Simulation summary

NbTiO4, (100)-oriented slab, ~10 Å slab cut parallel to {110} of the tetragonal parent structure, with Se occupying the outermost O sites; DFT (PBEsol); average nearest-neighbor distance ⟨dNN⟩: 2.024 Å; thickness between the outermost atoms: 10.88 Å; nearest-neighbor distance between a substituted site and the rest of the film: 2.511 Å
HfCo2 (space group Fd-3m), Pt substituting for Co, 1 in 16; DFT (PBEsol); substitutional energy: -0.8 eV
orthorhombic ordered TaAs0.5P0.5(010) surface (space group Imm2, #44), 8.5 Å slab; DFT (PBE); average nearest-neighbor distance ⟨dNN⟩: 2.537 Å; separation of the film's two opposite outermost atomic planes: 7.116 Å; shortest nearest-neighbor distance: 2.461 Å
hexagonal ordered Ta0.5Nb0.5Cr2 (space group P6_3mc, #186); DFT (PBE); density of states within about 0.4 eV of the Fermi energy: 1.040 states/eV per atom
Sr2MgWO6 (space group I4/m), neutral W-on-Mg antisite, 40-atom cell, from the pure elements; r2SCAN meta-GGA (remark: doubtful); E_form: 4.5 eV
orthorhombic Al2PtCo(010) surface (space group Pmc2_1, #26), 20.6 Å slab; r2SCAN meta-GGA; workfunction: 4.9 eV
δ-Ni3Nb, Fe-for-Nb substitution, 1 out of 8; DFT (PBEsol); a: 4.166 Å; length of lattice vector b: 5.044 Å; unit-cell parameter c: 4.472 Å; average bond length at the dopant site (12 nearest neighbors): 2.522 Å; lattice volume change on a per-atom basis: -1.304 %
rhombohedral MoZr4C5 (space group R-3m, #166), neutral Mo on the Zr site (site 1 of 2), supercell size: 30 atoms, reference: pure elements; r2SCAN meta-GGA (remark: doubtful: it includes the strain energy of another functional's geometry); E_form: 2.4 eV
monoclinic AlGaSe3 (space group Cc, #9); PET-OMat-S (machine-learned potential); volume per atom: 26 A^3/atom
Si5C2Ge3 (space group I-4m2); PET-OMAD-S (machine-learned potential); bulk elastic modulus: 112 GPa
ordered InP0.5Sb0.5, (11-20)-oriented slab, ≈8-Å-thick layer with the outermost P substituted by N, indices in the ordered crystal's lattice basis; HSE03 (remark: doubtful: the step to a band edge, which was taken from another method's bands, may not hold here); calculated energy band gap: 0.0 eV
monoclinic ordered Sn0.2Ge0.8Se0.4Te0.6 (space group Cm, #8); DFT (PBEsol); a: 7.292 Å; length of lattice vector b: 4.119 Å; unit-cell parameter c: 16.96 Å; volumetric mass density: 6.247 g/cc; average nearest-neighbor distance ⟨dNN⟩: 2.755 Å; angle between the a and c axes of the conventional cell: 97.52 deg